DFT results

[r2SCAN+rVV10] Ti(NMe2)4 adsorbed on bare Si0.5Ge0.5(100), with buckled dimers (p(2×2)), coverage 0.82 per nm², intact (remark: partly dissociated, with a bond stretched by over 18%; one random arrangement of the alloy): shortest bond from adsorbate Ti to surface Ge = 2.96 Å, shortest bond from adsorbate N to surface Si = 1.85 Å, largest Ti-N bond length change upon adsorption = 0.363 Å, largest C-N bond length change upon adsorption = 0.040 Å, largest C-H bond length change upon adsorption = -0.010 Å